Calculated properties

amorphous-phase GeS₂, reaction Ge-S + HBr → Ge-Br + H-S of one molecule with one Ge-S bond, for one 2.14 Å Ge–S bond selected for low product energy, attacked Ge coordinated by 3 S, leaving S by 2 Ge, Ge–S–Ge angle 104° by r2SCAN+rVV10 (remark: a learned potential made the glass; the molecule splits at another bond first; the attacked bond doesn't fully break) -> calculated Eg (supercell, Γ, product state) 1.74 eV
amorphous oxide with a metal composition of In:Ga:Zn = 5:1:3, O atom (bonded to 3 In and 1 Zn at 2.14 to 2.19 Å), pristine, quenched model 6 by LAK on r2SCAN geometries (remark: such values missed their lab check; a learned potential made the glass) -> NQCC C_Q for ¹⁷O -2.57 MHz
tetragonal (P42/nmc) HfO2 with Ti on 6.25% of the cation sites, clamped to the polar phase's (001) plane at 0% biaxial strain, in its own lowest orientation, one quasi-random Hf30Ti2O64 cell by DFT-LDA (remark: the same calculation in r2SCAN+rVV10 missed its lab check; the tetragonal cell is distorted, and is tetragonal only on average) -> energy above the polar Pca2_1 film 56.7 meV per formula unit
amorphous Ga-Zn oxide (Ga:Zn = 1:5), Zn atom (bonded to 4 O; 3.40 Å from the defect) at interstitial H (charge -1; as H on metal; nearest metals Zn at 1.6 Å, Zn at 1.6 Å, Zn at 2.8 Å, Zn at 2.9 Å and Zn at 3.2 Å) by r2SCAN meta-GGA (remark: such values missed their lab check; a learned potential made the glass; usually not the lowest form at this charge; includes a lasting rearrangement of the glass) -> ⁶⁷Zn NMR quadrupolar coupling parameter C_Q -20.4 MHz, asymmetry parameter η of the electric field gradient tensor 0.56
a-InGaZnO₄ surface, OH coverage 6.9 nm⁻², reaction O-WCl4* + H2O → O-WCl3(OH)* + HCl (co-reactant's ligand exchange; following O-H* + WCl5 → O-WCl4* + HCl; the grafted W is bonded to one O and one OH of the surface), surface cell area 1.16 nm² by HSE06-D3(BJ)//r2SCAN+rVV10 (remark: not checked against measurements; its electronic state is in doubt; one patch of a glass that a learned potential made; the reference surface relaxed to a lower form; the starting fragment isn't quite the equation's) -> E_ads of the unreacted molecule (negative = bound) -0.96 eV
oxidation of the In–Sb bond in the InSb cluster model In(OH)₂(H₂O)-SbH₂ by Br₂ in aqueous solution, microsolvated by 3 additional H2O, c(etchant) = 1 mol/L, oxidation in multiple steps by ωB97M-V/SMD//B3LYP-D4 (remark: this method missed its lab check; the metal has fewer neighbors than in many solids, so may react far more easily than its film; the metal may hold too few waters; ωB97M-V's barriers on metals are below measured ones) -> gas-phase electronic contribution to the activation free energy at 25 °C 21.5 kJ/mol, solvation part of ΔG_act (continuum model, T = 25 °C) -1.0 kJ/mol, ΔZPE term of the free-energy barrier ΔG‡ at 25 °C 4.0 kJ/mol, finite-temperature enthalpy correction to the Gibbs free energy barrier (without ZPVE) at 25 °C -4.3 kJ/mol, entropy term (-TΔS) of the free energy barrier at 25 °C 8.3 kJ/mol
a single Y adatom on diamond(111), with one H on each top C atom by HSE06//r2SCAN+rVV10 (remark: the same calculation in r2SCAN+rVV10 missed its lab check on barriers) -> lowest-barrier direction's hop activation energy 0.012 eV
aqueous cleavage of the Si-O bond of Si(OSiH3)3-OH (a cluster model of SiO2) by OH⁻ with N(CH3)4⁺, associative mechanism, 3 additional explicit waters, preformed etchant complex at 1 mol/L by ωB97M-V/SMD//B3LYP-D4 (remark: this method missed its lab check) -> electronic energy of the reactant complex relative to the isolated reactants -94.7 kJ/mol, ΔEel(separated reactants → TS1, Si–O formation + H transfer) -43.4 kJ/mol, electronic energy of the intermediate (IM, adduct) relative to the separated-reactant asymptote -103.3 kJ/mol, electronic energy ΔEel of the second TS (H transfer with rupture of the Si–O bond) referenced to the infinitely separated reactants -45.0 kJ/mol, Eel(product complex) − Eel(separated reactants) -97.7 kJ/mol
clean Ti(0001), surface Ti atom (bonded to 9 Ti, and to C and O of the adsorbate; level with the adsorbate-free surface's top heavy atom; one of 3 alike) beside the adsorbed product of the step CoCp(CO)2 → Co(C5H5)(CO)* + CO*, coverage = 0.84/nm2 by r2SCAN ΔSCF on r2SCAN+rVV10 geometries (remark: its lab check passed, but had no case like this; the product may have lower forms) -> Ti 2p3/2 binding energy (referenced to the Fermi level, calibrated to one measured line) 453.77 eV, Ti 2p3/2 BE shift from the substrate signal 0.04 eV, Ti 2p3/2 CLS in the initial-state approximation, relative to the substrate peak 0.12 eV, final-state component of the Ti 2p3/2 CLS (referenced to the substrate line) -0.08 eV
gas-phase oxidative addition Rh(EtCp)(CO) + H2O → RhH(EtCp)(OH)(CO) by transition-state theory with Eckart tunneling on ωB97M-V//ωB97X-D3(BJ) (remark: this method missed its lab check on rates; may be far slower at low pressure) -> log10 of the reaction efficiency k/k_coll at 100 °C in the high-pressure limit -7.6, log10 of the reaction efficiency k/k_coll at 200 °C in the high-pressure limit -7.1, log10 of the reaction efficiency k/k_coll at 300 °C in the high-pressure limit -6.7, log10 of the reaction efficiency k/k_coll at 400 °C in the high-pressure limit -6.4
decomposition of SiHCl₃* to SiCl₃* + H* over silicon-terminated TaSi₂(101̄2) with preadsorbed chlorine (7.9 atoms/nm²), 1.53 nm² surface supercell by harmonic transition-state theory on RPBE//rev-vdW-DF2 (remark: the surface itself rearranges; counts from the reactant's rearranged layer; the top may be too high, as its layer is in a higher form than the reactant's; may include a further rebuilding of the surface; may be too fast, as any rise to the separated fragments isn't counted) -> log10 of the reactive sticking probability at 300 °C, assuming no blocking by the layer -28.2
InN (P63mc) with Sn on 2.78% of the In sites (8.9×10²⁰ cm⁻³), periodic array of neutral dopants, at the undoped r2SCAN lattice, no spin-orbit coupling by r2SCAN meta-GGA (remark: the same calculation in HSE06 missed its lab check) -> blue shift of the absorption edge of the undoped host at the same electron concentration in jellium 1.728 eV, optical mass m_opt with the donors replaced by host atoms and jellium at the same free-electron count 0.427 m_e, bare free-carrier plasmon energy of the impurity-free host with the same number of added electrons in jellium 1.70 eV
HF-induced rupture of the Zn–O bond of Zn(OH)(H₂O)₂–OSn(OH)₃ in aqueous medium (cluster representing an oxide of In, Ga, Zn or Sn, like IGZO or ITO), 3 additional explicit H₂O, etchant at 1 mol L⁻¹, path starting with binding of the new group at the metal center by PBE0-D3(BJ)/SMD//B3LYP-D4 (remark: this method missed its lab check; the metal has fewer neighbors than in many solids, so may react far more easily than its film; the metal may hold too few waters; ωB97M-V's barriers on metals are below measured ones; forms with a further bridge, which can be much lower, were left out) -> overall free-energy barrier ΔG‡ (25 °C, largest climb from the reactants or any earlier minimum) 33.2 kJ/mol, log10 of the Eyring rate constant per bond (s⁻¹) at 25 °C and 1 M etchant 7.0
zinc blende AlN with Mg on 16.7% of the cation sites and Sn on 16.7% of the cation sites, stress-free, one quasi-random Al32Mg8Sn8N48 cell by r2SCAN+rVV10 (remark: not checked against measurements) -> energy above the wurtzite phase 16.6 meV per formula unit
MgZn7Se8 (F-43m), interstitial N, an ordered alloy, with the pure elements as reservoirs by rev-vdW-DF2 with HSE06 band edges (remark: a lower state may be missing; not checked against measurements) -> formation energy (EF = Eg/2) 3.37 eV, ground-state defect charge for EF − EV = Eg/2 0.00 e
gaseous GeCl2(OMe), name: dichloro(methoxo)germanium by binary-encounter-Bethe (BEB) theory on G0W0 levels//ωB97X-D3(BJ) (remark: this method missed its lab check) -> peak value of the total electron ionisation cross-section Q_ion 14.6 Å²
S₃SeZn₄ (P4̄3m), B dopant on a Se site, atomically ordered alloy, each species in equilibrium with its pure elemental phase by HSE06 hybrid DFT (remark: an unsure finite-size correction; not checked against measurements) -> formation energy at the VBM for charge state +5 2.60 eV
Ce on the Zr sublattice at the 180° domain boundary on (010) in polar orthorhombic ZrO₂ (Pca2_1, No. 29), tetragonal mode in antiphase across the wall, in-register polar layers (Pbca-like), 0 charge state, defect position (0, 0, 0) in nonpolar parent cell units, one defect every 54 Å² of wall by HSE06 on r2SCAN+rVV10 geometries (remark: not checked against measurements) -> binding energy of the defect to the domain wall, positive for attraction 0.013 eV, unsigned energy difference of the defect between the two domains 0.000 eV
alpha-Al2O3 (R-3c), interstitial Fe, net spin 1 μB at charge +3 and 0 μB at charge +2 by DD-r2SCAN (remark: a lower electronic state was found; the spin is unsure; such values missed their lab check) -> emission linewidth at 0 K for electron capture by the +3 charge state 0.78 eV, spectral width of the emission at T = 0 K (h⁺ capture, initial q = +2) 0.76 eV
bare cubic TaN(100), distorted, surface Ta atom (bonded to 5 N, and to Cl and Mo of the adsorbate; 0.4 Å below the adsorbate-free surface's top heavy atom) beside intact adsorbed MoOCl4, coverage 0.65 per nm² by r2SCAN+rVV10 (remark: the thin slab distorts; the surface is metastable, as it has a lower form; partly dissociated, with a bond stretched by over 18%; at best metastable, as a reacted form is lower) -> Ta-N bond length (min) 2.19 Å, length of the longest tantalum–nitrogen bond 2.33 Å, Ta–Cl bond length to the adsorbate 2.40 Å, Ta–Mo bond length to the adsorbate 2.74 Å
α-cristobalite SiO₂(101) with an F coverage of 4.9 nm⁻², ligand transfer F* + CH3OH → OCH3* + HF, which hands OCH3 to a top Si atom (originally bonded to 3 O and 1 F), surface unit cell of 1.63 nm² by transition-state theory on r2SCAN+rVV10 (remark: this method missed its lab check on barriers) -> log10(rate/s⁻¹) per free site, from the gas at 1 Torr and 150 °C -7.3, log10(rate/s⁻¹) per free site, from the gas at 1 Torr and 250 °C -5.7, log10(rate/s⁻¹) per free site, from the gas at 1 Torr and 350 °C -4.6, common logarithm of the elementary-step rate constant in s⁻¹ at 150 °C, referenced to the adsorbed state -1.3, common logarithm of the elementary-step rate constant in s⁻¹ at 250 °C, referenced to the adsorbed state 1.1, common logarithm of the elementary-step rate constant in s⁻¹ at 350 °C, referenced to the adsorbed state 2.8
Cs adatom on free-standing 1L 1H-WSe₂ with one top-face Se atom exchanged for O, deposited from above, final relaxed position by r2SCAN+rVV10 -> atoms-in-molecules (AIM) charge on Cs 0.89 e, shortest Cs-O distance 2.79 Å, shortest Cs-Se distance 3.82 Å, shortest Cs-W distance 4.21 Å
monoclinic HfO2(010) between TiN(001) electrodes, Hf atom (bonded to 4 O at 2.04 to 2.17 Å, 1 C at 2.07 Å and 1 N at 2.32 Å; bonded to the added C; 2.3 Å into the monoclinic HfO2(010) from the electrode's outer plane) at interstitial C (2.1 Å into the monoclinic HfO2(010) from the electrode's outer plane) in a stack by r2SCAN ΔSCF (remark: atoms' shifts narrowly missed their lab check; one small model of the interface; the stack has a lower, rebuilt form; includes a wider rearrangement of the stack; atoms move off their sites; without the defect, a final state screened by an electron from the metal, up to 1 eV under the poorly screened one; the frozen core made Hf's shifts 21% too large in test molecules) -> defect-induced shift in the Hf 4f binding energy of the same atom -0.40 eV
rutile GeO2 (P42/mnm), Hg on Ge's site, in its lowest form at each charge by DD-r2SCAN (remark: the supercell may bias an open shell's anisotropy; not checked against measurements) -> lowest principal value of the defect elastic dipole, q = -1, Fermi energy at the valence-band maximum (expansion positive) 17.7 eV, middle eigenvalue of the elastic dipole tensor, charge state -1, EF at the valence band maximum (positive for lattice expansion) 29.0 eV, largest principal value of the elastic dipole tensor in charge state -1 with the Fermi level at the VBM (positive for lattice expansion) 35.7 eV